Simulation summary

CaFeRhAs2 in No. 119 by r2SCAN meta-GGA → average volume per atom 18 Å³ per atom